DFT (PBEsol) gives Na3LiH4Se4 (P2, #3) a mean distance from Li to its 4 nearest neighbours of 2.673 Å and a mean distance from Na to its 4 nearest neighbours of 2.893 Å. DFT (r2SCAN) gives P substituting for Te (site 1 of 2) in Cd5Se3Te2 (Cm) (1 in 6) a substitution energy of 1.56 eV. DFT-LDA gives a copper atom occupying a nickel lattice site (site 2 of 5) in MnFe5CoNi5 (P4mm, #99) (20% Cu) a density of states within about 0.4 eV of the Fermi level of 1.133 states/eV per atom, a spin polarisation near the Fermi level of -8.85 %, a net spin moment of the cell of 14.49 μB and a largest spin moment on one atom of 2.364 μB. DFT (PBEsol) predicts that a (101) slab of Ta3WRu2 (about 9 Å thick ({310} on the underlying cubic axes), with Cu for the outermost Ru) has a mean distance to the nearest neighbour of 2.662 Å, a height between the outermost atoms of 7.858 Å and a distance from a replaced site to the nearest atom of the rest of the film of 2.628 Å. rev-vdW-DF2 predicts that an arsenic atom occupying a germanium lattice site (site 1 of 6) in Ge11Si (C2, #5) (1 in 44) (remark: doubtful: it includes the strain energy of another functional's geometry) has a substitution energy of 0.07 eV. DFT (PBEsol) gives the (11-20) surface of Zr3NbGa2C2 (P3m1) (8.1 Å film) a surface energy of 2.26 J/m². DFT (PBEsol) gives TaNb8 (100) (I4/mmm, #139) (9.8 Å film) a work function of 3.71 eV. HISS gives a neutral C interstitial in Y5PdAl4 (P4/mmm) (40-atom cell) a density of states within about 0.4 eV of the Fermi level of 0.344 states/eV per atom. hybrid DFT (HSE06) predicts that MgY2Te4 (010) (C2/m, #12) (8.5 Å film) has a mean distance to the nearest neighbour of 2.880 Å, a distance between the film's outermost nuclei of 7.208 Å and a shortest distance between two atoms of 2.807 Å. DFT (r2SCAN) predicts that La2ScInO6 (P21/c, #14) has a lattice constant a of 8.187 Å, a lattice constant b of 5.704 Å and a lattice constant c of 5.869 Å. SCAN+rVV10 predicts that a lead atom occupying an antimony lattice site in Na2ScSbTe4 (P2/m, #10) (1 in 4) (remark: doubtful: it includes the strain energy of another functional's geometry) has a substitution energy of 0.00 eV. DFT (PBEsol) predicts that neutral carbon in an interstitial position in SrAgSi (P63/mmc, #194) (24-atom cell, from the pure elements) has a formation energy of 2.17 eV.